First-principles data

formula, symmetry, case, experimental value, method, remark, formation energy from the elements [eV per atom]
La2CoNiC, P4/mmm, -, -, DFT-PBEsol, -, -0.15
LiHfRhGe, F-43m, -, -, DFT-r2SCAN, -, -0.76
TiAuNiGa, F-43m, -, -, PET-OMat-S (machine-learned potential), -, -0.36
Nb3Ru4Ni, I4/mmm, -, -, DFT-PBEsol, -, -0.16
Lu2TeS, R3m, -, -, DFT-HSE06, -, -1.70
Ge2Si3C2, R3m, -, -, DFT (LDA), doubtful: it includes the strain energy of another functional's geometry, 0.42
BaSrLuFeO6, F-43m, -, -, DFT-r2SCAN, -, -2.75
alamosite (PbSiO3), -, -, "formation enthalpy -273.83 kcal/mol, or -2.3749 eV/atom (alamosite)", DFT-HSE06, doubtful: it includes the strain energy of another functional's geometry, -2.23
Ti2RhAl5, C2/m, -, -, DFT (LDA), -, -0.41
Sn3Ge3STe5, Cm, -, -, PET-OMAD-S (machine-learned potential), -, -0.20
KBaAs, P-62m, -, -, DFT (LDA), doubtful: it includes the strain energy of another functional's geometry, -0.79
Hf2MoGe2, P4/mbm, -, -, PET-OMat-S (machine-learned potential), -, -0.60
Zr3Hf2TiGe2P, Ama2, -, -, DFT-r2SCAN, -, -0.95
Zr2Fe2GeSb, I-42d, ferromagnetic, -, DFT (LDA), doubtful: it includes the strain energy of another functional's geometry, -0.39
SbGaH6, Fm-3m, -, -, RPA@r2SCAN, -, 0.50
CrB3, R-3m, -, -, DFT-HSE06, doubtful: it includes the strain energy of another functional's geometry, -0.04
CaSn2Se3, Immm, -, -, DFT-r2SCAN, -, -1.02
Sb3Cl14Br, I4/m, -, -, DFT-HSE06, -, -0.61
BaAu2SiS3Se, P1, "P1 site ordering, fraction of unlike pairs = 40%", -, DFT-r2SCAN, -, -0.97
TiRuO3, R3c, -, -, DFT-PBEsol, -, -2.12
RbCuF6, R-3m, -, -, DFT-HSE06, -, -1.30
IrPd2NiSi4, Pm, -, -, DFT-PBEsol, -, -0.65
cubic CaVO3, Pm-3m, -, -, DFT-r2SCAN, -, -2.99
Y3ZrRh4, P4/mmm, -, -, DFT-PBEsol, -, -0.80
Au2ZnGa3, P42/mcm, -, -, PBEsol+D3(BJ), doubtful: it includes the strain energy of another functional's geometry, -0.16
CuPbH6, R-3m, -, -, RPA@r2SCAN, -, 0.62
In6PAs5, R3, -, -, WC, doubtful: it includes the strain energy of another functional's geometry, -0.19
RbCuGe2, P42/mmc, -, -, DFT-HSE06, -, 0.42
NaLiInGaS4, P1, -, -, TM, doubtful: it includes the strain energy of another functional's geometry, -0.91
RbAg2AuS2, C2/m, "C2/m site ordering, fraction of unlike pairs = 33%", -, DFT-r2SCAN, -, -0.53
Rb2CaMgAs2, P-4m2, -, -, DFT-r2SCAN, -, -0.92
Co5Cu2, C2/m, -, -, SevenNet-0 (machine-learned potential), -, 0.11